Calculated properties

| crystal | space group | functional | remark | result |
|---|---|---|---|---|
| Tb3GaTe2 | C2/m, No. 12 | r2SCAN+rVV10 | 4f moments left out | net moment 0.00 μB per atom |
| Zr2NbC2 | C2/m, No. 12 | DFT-r2SCAN | - | density 6.74 g/cm³; energy above competing phases 14 meV/atom; cohesive energy 7.42 eV/atom; states at Fermi level 0.29 per eV per atom |
| Rb7KNa4Ce4F24 | P1 | r2SCAN+U | the magnetic order is undecided | net moment 0.10 μB per atom |
| norbergite-type Fe3BO6 | - | r2SCAN+U | - | bulk modulus 197 GPa |
| Zr8CO3 | C2/m, No. 12 | DFT-PBEsol | - | net moment 0.00 μB per atom |
| D88 Zr5Si3 | - | DFT-r2SCAN | - | net moment 0.00 μB per atom |
| CuAl15Sn8O32 | P1 | DFT-r2SCAN | - | bulk modulus 69 GPa |
| ordered InTe0.5Se0.5 | P-6m2, No. 187 | HSE06+D3 | - | energy of formation -0.47 eV per atom |